Simulation summary

Crystal & Symmetry & Method & Result \\
\hline
tetragonal AlGaZn$_{2}$ & P4/mmm & r2SCAN & Ga NQCC (absolute value) 8.71 MHz; highest NQR transition frequency for Ga 4.35 MHz; electric field gradient (EFG) V$_{zz}$ at aluminum nuclei 0.02 ×10²¹ V/m² \\
orthorhombic ScY$_{2}$SbO$_{7}$ & Imma & r2SCAN & Sb NQCC (absolute value) 157 MHz; highest NQR transition frequency for Sb 46.0 MHz \\
rhombohedral Cu$_{3}$IrMg$_{2}$ & R$\bar{3}$m & r2SCAN & Cu NQCC (absolute value) 44.9 MHz; highest NQR transition frequency for Cu 22.6 MHz \\
monoclinic LaCl$_{2}$F & C2/c & r2SCAN & Cl NQCC (absolute value) 10.6 MHz; highest NQR transition frequency for Cl 5.58 MHz; electric field gradient (EFG) V$_{zz}$ at fluorine nuclei 4.40 ×10²¹ V/m²; η$_{Q}$(F) 0.36 \\
TaCoIr & P63/mmc & r2SCAN & Co NQCC (absolute value) 73.1 MHz; highest NQR transition frequency for Co 15.7 MHz \\
monoclinic C$_{20}$H$_{28}$MgNa$_{2}$O$_{26}$ & C2/m & r²SCAN+rVV10 & Mg NQCC (absolute value) 1.57 MHz; highest NQR transition frequency for Mg 0.467 MHz \\
cubic AlMn$_{6}$Ge & Pm$\bar{3}$ & r2SCAN & Al NQCC (absolute value) 1.64 MHz; highest NQR transition frequency for Al 0.492 MHz; electric field gradient (EFG) V$_{zz}$ at germanium nuclei -0.99 ×10²¹ V/m²; η$_{Q}$(Ge) 0.00; Ge NQCC (absolute value) 4.70 MHz; highest NQR transition frequency for Ge 0.784 MHz \\
orthorhombic cobalt monoboride & Pnma & r2SCAN & B NQCC (absolute value) 0.139 MHz; highest NQR transition frequency for B 0.079 MHz \\